formula, space group, system, functional, average volume per atom [Å³ per atom]
Si3GeSn2, I-4m2, -, LDA, 24.8
cubic Pt7Ag, Fm-3m, -, PET-OMat-S (machine-learned potential), 15.7
NaAg4Cl5, I4/mmm, -0.75% uniaxial strain along [001], PBEsol, 20.4
trigonal Cd4Zn4S5Se3, P3m1, -, PBEsol, 23.0